DFT results

Task: estimate the r2SCAN meta-GGA result for an extra Sb atom in fluorosilicate glass (SiOF) with 7% F (charge -1, mean over cells' lowest sites) (remark: the glass is a bond-switching model).
Answer: q_Bader(Sb) 0.19 e and net spin moment 0.7 μB

Q: What does RPBE give for Cl in place of Si at the WSi₂(110) (tetragonal) / TiN(111) (Ti-terminated) coincidence interface (one solute atom per 0.71 nm², matched at 4:9 surface cells, rotated by 0.2°, TiN strained by 1.2% and 0.4%) (remark: the same calculation in r2SCAN missed its lab check; an idealized interface, with no sites tried inside the TiN; the conductor would break within itself first)?
A: The Rice-Wang change in cleavage work per impurity atom (negative when embrittling), impurity left on the WSi₂ side of the cleaved interface is -3.76 eV.